Calculated properties

a-InGaO (In:Ga = 1:2), Ga atom (bonded to 4 O; 3.85 Å from the defect) at an O vacancy (charge +2; the missing O was bonded to 3 Ga; nearest metals Ga at 1.8 Å, Ga at 2.1 Å, Ga at 2.8 Å, In at 3.1 Å and Ga at 3.5 Å) | LAK on r2SCAN geometries (remark: such values missed their lab check; a learned potential made the glass) | ⁷¹Ga quadrupole coupling constant (C_Q) -19.5 MHz
a-GaZnO (Ga:Zn = 5:1), Ga atom (bonded to 5 O at 1.87 to 2.03 Å), defect-free, melt-quenched sample 4 | HSE06 on r2SCAN geometries (remark: such values missed their lab check; a learned potential made the glass) | ⁷¹Ga quadrupole coupling constant (C_Q) -21.8 MHz
a-GaZnO (Ga:Zn = 2:1), Ga atom (bonded to 4 O and 1 H; to 5 O without the defect; 1.83 Å from the defect) at an O vacancy holding one H (charge +1; as H on metal; the missing O was bonded to 3 Ga; nearest metals Ga at 1.8 Å, Ga at 1.9 Å, Ga at 2.9 Å, Ga at 3.5 Å and Zn at 3.5 Å) | LAK on r2SCAN geometries (remark: such values missed their lab check; a learned potential made the glass) | ⁷¹Ga quadrupole coupling constant (C_Q) 30.4 MHz
a-InGaO (In:Ga = 1:5), Ga atom (bonded to 5 O; 3.66 Å from the defect) at an O vacancy holding two H (charge 0; as two H on metals; the missing O was bonded to 3 Ga; nearest metals Ga at 1.9 Å, Ga at 1.9 Å, Ga at 2.1 Å, Ga at 3.1 Å and Ga at 3.6 Å) | DFT-r2SCAN (remark: such values missed their lab check; a learned potential made the glass) | ⁷¹Ga quadrupole coupling constant (C_Q) -23.4 MHz | EFG tensor asymmetry 0.81